TaIr(111) surface (Pmma)
functional: r2SCAN
surface energy γ: 2.67 J m⁻²

Ti2Be2C3(0001) surface (R-3m)
functional: r2SCAN
surface energy γ: 1.88 J m⁻²